Computed values

| formula | system | method | remark | result |
|---|---|---|---|---|
| surface reaction HN(CH₃)₂* → CH₃NHCH₂* + H* on the Ni-terminated δ-Ni₂Si(100) surface (axes b < a < c) | - | RPBE//rev-vdW-DF2 | not checked against measurements | ΔE_rxn (species adsorbed separately) 0.66 eV |
| bond-breaking step that turns adsorbed CH₃CH₂CH₂C into adsorbed CH₃CH₂CHC plus hydrogen adatom on Al/Rh-terminated RhAl(110) | - | r2SCAN+rVV10//rev-vdW-DF2 | not checked against measurements | ΔE_rxn (species adsorbed separately) -0.23 eV |
| pristine (100) surface of TiN | reaction Ru(tmm)(CO)3 → Ru(tmm)(CO)2* + CO* (Ru(tmm)(CO)3 = tricarbonyl(trimethylenemethane)ruthenium) at a full inhibitor layer of bis(dimethylamino)dimethylsilane (bound by SiMe2(NMe2)2 → SiC4H12N* + C2H6N*; 1.1 per nm²), 1.78 nm² cell | r2SCAN+rVV10 | not checked against measurements | ΔE_rxn (separated reactants → adsorbed products) 0.27 eV |
| reaction Ru(Me-amd)2(CO)2* + O* → Ru(Me-amd)(CO)2* + CH3NC(CH3)(O)NCH3* on Ru(10-11) | Me-amd: N,N'-dimethylacetamidinate | rev-vdW-DF2 | this method puts whole depositions too far uphill | ΔE_rxn (species adsorbed separately) -0.01 eV |
| splitting of surface-bound Mo(NH)I into surface-bound MoNI and one hydrogen adatom on the (001) face of beta-Mo₂N terminated by molybdenum and nitrogen | - | rev-vdW-DF2 | this method puts whole depositions too far uphill; the program warned about an electronic state | ΔE_rxn (species adsorbed separately) -0.06 eV |
| the reaction CH2NH* → CH2N* + H* on Al-terminated Al3Ti(110) | - | r2SCAN+rVV10//rev-vdW-DF2 | not checked against measurements | ΔE_rxn (species adsorbed separately) -0.45 eV |
| H-covered Si₀.₅Ge₀.₅(001)-2×1, coherently strained to Si (−2.0% in-plane strain) | reaction H* + H* → H2(g) (recombinative desorption) at the two atoms of one dimer (Si-H and Si-H), 2.36 nm² cell | ωB97M-V//r2SCAN+rVV10 with a CCSD(T) cluster correction | not checked against measurements; one random arrangement of the alloy | reaction energy to the separated products 2.23 eV; ΔE_r to the adsorbed product state, prior to desorption 2.18 eV; energy needed to release the adsorbed product into the gas phase 0.06 eV |
| the reaction MoOCl4* + SiH3* → MoOCl3* + SiH3Cl* on Si-terminated Mo3Si(110) | - | rev-vdW-DF2 | this method puts whole depositions too far uphill | ΔE_rxn (species adsorbed separately) -0.54 eV |
| pristine (110) surface of NiAl | reaction aniline → NHPh* + H* (by N-H scission), 0.92 nm² cell | rev-vdW-DF2//r2SCAN+rVV10 | not checked against measurements | ΔE_rxn (separated reactants → adsorbed products) -0.75 eV |
| splitting of Ir(CH₂CHCH₂)(CO)₃* into co-products Ir(CO)₃* and CH₂CHCH₂* on the (211) face of iridium | - | rev-vdW-DF2 | this method puts whole depositions too far uphill | ΔE_rxn (species adsorbed separately) -2.48 eV |
| amorphous Si3N4 with 4.3 NH2 and 4.3 NH per nm², carrying the product of Mo(PhEt)2 → Mo(PhEt)* + PhEt | reaction Mo(PhEt)* + H2 → Mo(H2)* + PhEt (with further changes of bonds, with the co-reactant's H-H bond parted), 1.16 nm² cell | optB88-vdW//r2SCAN+rVV10 | not checked against measurements; its edge-sharing tetrahedra may be unusually reactive; one patch of a glass that a learned potential made; other bonds change too; the precursor's own reaction is doubtful; the slab has a lower form | ΔE_rxn (separated reactants → adsorbed products) 0.14 eV; reaction energy from the separated reactants to the separated products 0.79 eV; energy cost of desorbing the volatile by-product 0.66 eV |
| *CH₃CHCH₂ → *CH₃CCH₂ + *H over Cu(111) | - | r2SCAN+rVV10//rev-vdW-DF2 | not checked against measurements | ΔE_rxn (species adsorbed separately) 0.65 eV |
| conversion of adsorbed MoH₂ and adsorbed hydrogen into adsorbed MoH and adsorbed H₂ on Mo(321) | - | RPBE//rev-vdW-DF2 | this method puts whole depositions too far uphill | ΔE_rxn (species adsorbed separately) 0.93 eV |
| the reaction HCN* → CH* + N* on Si-terminated NiSi2(111) | - | optB88-vdW//rev-vdW-DF2 | not checked against measurements | ΔE_rxn (species adsorbed separately) 0.76 eV |
| Si(001)-(2×1) with H on the surrounding sites and one subsurface Sn atom right under the reaction site | reaction Cl* + H* → HCl(g) (recombinative desorption) at neighbouring atoms of two dimers in one row (Si-Cl and Si-H), 2.36 nm² cell | r2SCAN+rVV10 | not checked against measurements | reaction energy to the separated products 3.14 eV; ΔE_r to the adsorbed product state, prior to desorption 2.89 eV; energy needed to release the adsorbed product into the gas phase 0.26 eV |
| amorphous WO₃ with 4.1 OH/nm² (model of the native oxide on W) | reaction MoCl5 → MoCl4* + Cl* at a full inhibitor layer of bis(dimethylamino)dimethylsilane (bound by SiMe2(NMe2)2 + 2 H* → SiC4H13N* + C2H7N; 2.0 per nm²), less one molecule per cell,, 1.46 nm² cell | HSE06-D3(BJ)//r2SCAN+rVV10 | not checked against measurements; one patch of a glass that a learned potential made | ΔE_rxn (separated reactants → adsorbed products) -1.46 eV |
| MoOCl₂(a) → MoCl₂(a) + O(a) on the Si-terminated (112) face of the tetragonal polymorph of MoSi₂ | - | optB88-vdW//rev-vdW-DF2 | this method puts whole depositions too far uphill | ΔE_rxn (species adsorbed separately) -0.62 eV |
| a-HfO₂ (6.7 OH/nm²) | reaction O-H* + HfCp2Me2 → O-Hf(C5H5)Me2* + CpH (HfCp2Me2 = bis(cyclopentadienyl)dimethylhafnium) at a full inhibitor layer of bis(dimethylamino)dimethylsilane (bound by SiMe2(NMe2)2 + H* → SiC4H12N* + C2H7N; 1.7 per nm²), less one molecule per cell,, 1.19 nm² cell | ωB97M-V//r2SCAN+rVV10 | not checked against measurements; one patch of a glass that a learned potential made | reaction energy from the separated reactants to the separated products -0.35 eV |
| cyclo[CH(SiH)CHCHCHCH](ad) → C5H5(ad) + SiH(ad) step on the Si termination of C49-TiSi₂(021) (unit cell with a < c < b) | - | optB88-vdW//rev-vdW-DF2 | not checked against measurements | ΔE_rxn (species adsorbed separately) 0.05 eV |
| the reaction SiH4* → SiH3* + H* on Ni/Si-terminated NiSi(111) precovered with 1.9 (Cp) per nm² | 1.54 nm² cell | r2SCAN+rVV10//rev-vdW-DF2 | not checked against measurements | ΔE_rxn (species adsorbed separately) -1.44 eV |
| reaction Me-amd* → CH3NC(CH2)NCH3* + H* on Si-terminated IrSi(011) (axes b < a < c) | Me-amd: N,N'-dimethylacetamidinate | RPBE//rev-vdW-DF2 | not checked against measurements | ΔE_rxn (species adsorbed separately) 1.13 eV |
| SiOCH model surface of methylated a-SiO₂ (2.8 Si-CH₃/nm², 1.4 OH/nm²) | reaction O-H* + SiH3(NSi2H6) → O-SiH2(NSi2H6)* + H2, 1.45 nm² cell | r2SCAN+rVV10 | not checked against measurements; one patch of a glass that a learned potential made; the slab may have a lower form | ΔE_rxn (separated reactants → adsorbed products) -1.47 eV; reaction energy from the separated reactants to the separated products -1.42 eV; energy cost of desorbing the volatile by-product 0.05 eV |
| reaction Co(tmeda)* → Co(CH3N(CH2)CH2CH2N(CH3)CH3)* + H* on Al/Co-terminated CoAl(110) | tmeda: tetramethylethylenediamine | rev-vdW-DF2 | this method puts whole depositions too far uphill | ΔE_rxn (species adsorbed separately) -0.01 eV |
| elementary step *H₂O + *O → 2 *OH on the Si-terminated (110) surface of Mo₅Si₃ | - | optB88-vdW//rev-vdW-DF2 | not checked against measurements | ΔE_rxn (species adsorbed separately) -0.40 eV |
| Al–CH₂CHCH₂ bond cleavage in adsorbed Al(CH₂CHCH₂), giving Al* + CH₂CHCH₂*, on Al/Ir-terminated IrAl(110) | - | RPBE//rev-vdW-DF2 | this method puts whole depositions too far uphill | ΔE_rxn (species adsorbed separately) -0.08 eV |
| splitting of chemisorbed TaHBr₄ into adsorbed TaBr₄ and a hydrogen adatom on Al-terminated Al₃Ta(110) | - | rev-vdW-DF2 | this method puts whole depositions too far uphill | ΔE_rxn (species adsorbed separately) 0.02 eV |
| CH₃N(a) → CH₃(a) + N(a) on the Al-terminated (001) face of θ-CuAl₂ | - | optB88-vdW//rev-vdW-DF2 | not checked against measurements | ΔE_rxn (species adsorbed separately) -0.23 eV |
| bond-breaking step that turns adsorbed SiICH₂CHCH₂ into adsorbed SiCH₂CHCH₂ plus iodine adatom on Co/Si-terminated CoSi(100) | - | RPBE//rev-vdW-DF2 | not checked against measurements | ΔE_rxn (species adsorbed separately) 0.20 eV |
| clean Si(001)-(2×1) under −3.0% biaxial strain | reaction Bi (second layer) + Si (top layer) → Bi (top layer) + Si (second layer) (direct exchange between the top two layers; the two bonded atoms swap places directly, with no adatom or vacancy to help), 2.22 nm² cell | HSE06-D3(BJ)//r2SCAN+rVV10 | not checked against measurements; its electronic state is in doubt | net energy change on reaction, ΔE -1.70 eV |
| dissociation of adsorbed cyclo[CCH(O)CH₂CH₂CCHCH₂CH₂] into cyclo[CCH(O)CH₂CH₂CCHCH₂CH]* and H* on Rh(111) | - | optB88-vdW//rev-vdW-DF2 | not checked against measurements | ΔE_rxn (species adsorbed separately) -0.34 eV |
| transformation of surface-bound Hf(NH₃)I₃ into surface-bound Hf(NH₂)(HI)I₂ on the hafnium/nitrogen-terminated (100) face of HfN | - | optB88-vdW//rev-vdW-DF2 | this method puts whole depositions too far uphill; the program warned about an electronic state | ΔE_rxn (species adsorbed separately) 0.84 eV |
| clean (110)-oriented InP surface | reaction Mg (adatom) + In (top layer) → Mg (top layer) + In (adatom) (an adatom's exchange into the top layer), 1.47 nm² cell | rev-vdW-DF2//r2SCAN+rVV10 | not checked against measurements | net energy change on reaction, ΔE -0.71 eV |